tetragonal H<sub>4</sub>MgNa<sub>2</sub> [I4/mmm] / DFT-r2SCAN / calculated E<sub>g</sub>: 4.11 eV